## amorphous InGaZnO4 (cooled at 270 K/ps), O atom (bonded to 1 In and 3 Zn; 3.70 Å from the defect) at an O vacancy holding one H (charge -1; as H on metal; the missing O was bonded to 2 In and 1 Ga; nearest metals Zn at 1.7 Å, In at 2.0 Å, In at 2.5 Å, Zn at 3.0 Å and Ga at 3.5 Å)
r2SCAN results
remark: such values missed their lab check; a learned potential made the glass; it may ionize in a larger cell; metals trap two of the electrons, and in HSE06 such forms are almost never as stable as charge +1
¹⁷O C_Q: 2.56 MHz
EFG asymmetry parameter η: 0.82